{"compound": "orthorhombic tin sesquioxide", "space_group": "Pmn21", "method": "r2SCAN+rVV10", "lowest optical phonon frequency [cm⁻¹]": 67, "highest zone-centre phonon wavenumber with the longitudinal-optical (LO) correction [cm⁻¹]": 757, "total hyperbolic bandwidth [cm⁻¹]": 398}
{"compound": "NaBiTe2", "space_group": "R-3m", "method": "r2SCAN+rVV10", "lowest optical phonon frequency [cm⁻¹]": 65, "highest zone-centre phonon wavenumber with the longitudinal-optical (LO) correction [cm⁻¹]": 176, "frequency of Na vibrating in phase with its periodic images [cm⁻¹]": 129}
{"compound": "orthorhombic PdK2P2", "space_group": "Cmcm", "method": "r2SCAN+rVV10", "lowest optical phonon frequency [cm⁻¹]": 66, "highest zone-centre phonon wavenumber with the longitudinal-optical (LO) correction [cm⁻¹]": 503}
{"compound": "rhombohedral sodium yttrium chloride", "space_group": "R-3", "method": "r2SCAN+rVV10", "lowest optical phonon frequency [cm⁻¹]": 80, "highest zone-centre phonon wavenumber with the longitudinal-optical (LO) correction [cm⁻¹]": 313, "frequency of Na vibrating in phase with its periodic images [cm⁻¹]": 162}
{"compound": "tetragonal Zn4NaP3", "space_group": "P4/mmm", "method": "r2SCAN+rVV10", "lowest optical phonon frequency [cm⁻¹]": 12, "highest zone-centre phonon wavenumber with the longitudinal-optical (LO) correction [cm⁻¹]": 324, "frequency of Na vibrating in phase with its periodic images [cm⁻¹]": 72}
{"compound": "orthorhombic NbCsB2O6", "space_group": "Pmn21", "method": "r2SCAN+rVV10", "lowest optical phonon frequency [cm⁻¹]": 17, "highest zone-centre phonon wavenumber with the longitudinal-optical (LO) correction [cm⁻¹]": 1527, "total hyperbolic bandwidth [cm⁻¹]": 723, "lowest IR-active phonon frequency [cm⁻¹]": 43}
{"compound": "tetragonal SnCsIBr2", "space_group": "P4/mbm", "method": "r2SCAN+rVV10", "lowest optical phonon frequency [cm⁻¹]": -22, "highest zone-centre phonon wavenumber with the longitudinal-optical (LO) correction [cm⁻¹]": 152}
{"compound": "CaNbVO6", "space_group": "P1", "method": "r2SCAN+rVV10", "lowest optical phonon frequency [cm⁻¹]": 121, "highest zone-centre phonon wavenumber with the longitudinal-optical (LO) correction [cm⁻¹]": 949, "total hyperbolic bandwidth [cm⁻¹]": 696}
{"compound": "tetragonal HgTl2GeTe4", "space_group": "I-42m", "method": "r2SCAN+rVV10", "lowest optical phonon frequency [cm⁻¹]": 22, "highest zone-centre phonon wavenumber with the longitudinal-optical (LO) correction [cm⁻¹]": 223}
{"compound": "monoclinic Zr2MgN2I4", "space_group": "C2/m", "method": "r2SCAN+rVV10", "lowest optical phonon frequency [cm⁻¹]": -16, "highest zone-centre phonon wavenumber with the longitudinal-optical (LO) correction [cm⁻¹]": 677}
{"compound": "antifluorite rubidium oxide", "method": "DFT-r2SCAN", "lowest optical phonon frequency [cm⁻¹]": 109, "negative-permittivity bandwidth in the 30–330 cm⁻¹ range [cm⁻¹]": 125}
{"compound": "orthorhombic BeKBr3", "space_group": "Immm", "method": "r2SCAN+rVV10", "lowest optical phonon frequency [cm⁻¹]": -21, "highest zone-centre phonon wavenumber with the longitudinal-optical (LO) correction [cm⁻¹]": 607}